transition-state theory on optB88-vdW//r²SCAN+rVV10 (no better than guessing on published processes) predicts that the initial uptake of BCl3 with no inhibitor on Si(100)-(2×1), with one Cl on each dimer atom versus amorphous SiO2 with 4.1 OH per nm² (precursor at 10 Pa) (remark: r2SCAN+rVV10 missed its lab check on sticking probabilities; first steps on ideal surfaces, not a film's selectivity; one patch of a glass that a learned potential made; the limits are for a further step that takes 1 s or no time; the slab has a lower form; this approach missed its lab check on selectivity) has a lower bound on log10 of the ratio of the uptake rate on Cl-terminated Si to that on SiO2 at 400 °C of -27.5, a lower bound on log10 of the ratio of the uptake rate on Cl-terminated Si to that on SiO2 at 500 °C of -25.5, a lower bound on log10 of the ratio of the uptake rate on Cl-terminated Si to that on SiO2 at 600 °C of -24.0, a high end of the range of log10(rate of uptake on Si with Cl termination / rate on SiO2) at 400 °C of -22.6, a high end of the range of log10(rate of uptake on Si with Cl termination / rate on SiO2) at 500 °C of -19.8 and a high end of the range of log10(rate of uptake on Si with Cl termination / rate on SiO2) at 600 °C of -17.6.